Compound; Symmetry; System; Theory; Result
germanane (germanium monohydride); P3̄m1, #164; cell parameters taken from SiH; r2SCAN+rVV10; "nearest-neighbor distance averaged over all atoms 1.530 Å; average first-shell bond length around the Ge site 1.530 Å"
SrCaPt2Ga; Imm2; -1.5% biaxial strain in the (010) plane, other dimensions held; r²SCAN; "nearest-neighbor distance averaged over all atoms 2.759 Å; distance from calcium to the closest atom in its first coordination shell 3.070 Å; longest Ca–X distance (X = first-shell neighbor) 3.675 Å"
BaNi₃; R3̄m, #166; under uniaxial strain of +2% in the [0001] direction, other dimensions fixed; r²SCAN; "nearest-neighbor distance averaged over all atoms 2.507 Å; distance from barium to the closest atom in its first coordination shell 2.926 Å; longest Ba–X distance (X = first-shell neighbor) 2.926 Å"
In4AlAs5; I-4; on the lattice of In4AlP5; r²SCAN; "nearest-neighbor distance averaged over all atoms 2.465 Å; mean distance d_avg of the 4 nearest atoms from the As site 2.520 Å"
ZrWIr6; P-6m2; on the lattice of TaWIr6; r²SCAN; "nearest-neighbor distance averaged over all atoms 2.700 Å; mean distance d_avg of the 12 nearest atoms from the Zr site 2.762 Å"
GaAl₂P₃; I4̄m2, #119; under uniaxial strain of +2.4% in the [001] direction, other dimensions fixed; r²SCAN; "nearest-neighbor distance averaged over all atoms 2.385 Å; distance from aluminum to the closest atom in its first coordination shell 2.384 Å; longest Al–X distance (X = first-shell neighbor) 2.387 Å"
SrPb₅Te₆; C2/m, #12; cell parameters taken from SrSn₅Te₆; HSE06; "nearest-neighbor distance averaged over all atoms 3.199 Å; mean distance d_avg of the 6 nearest atoms from the Pb site 3.209 Å"
ordered Rb₂NaP₀.₅As₀.₅; P6̄m2, #187; cell parameters taken from K₄Na₂PAs; r²SCAN; "nearest-neighbor distance averaged over all atoms 3.235 Å; mean distance d_avg of the 11 nearest atoms from the Rb site 3.495 Å"